Within PBEsol, SiSe2 in I-42d is found to have a density of 4.040 g/cm³, an average distance from each atom to its closest neighbor of 2.294 Å, a length of lattice vector a of 5.807 Å, a c of 9.070 Å and an average nearest-neighbor distance around Si (CN = 4) of 2.294 Å. Experimentally, SiSe2 (Ibam) has a density of 3.65 g/cm³.